Simulation summary

formula  theory  remark  r(Mo–N) within the adsorbate [Å]  r(N–H) within the adsorbate [Å]  r(Mo–O) within the adsorbate [Å]
MoO(HCl)(NH2)Cl/β-Mo2N(001) (mixed Mo/N termination)  rev-vdW-DF2  some starts fell apart, so it may be short-lived  2.14  1.02  1.83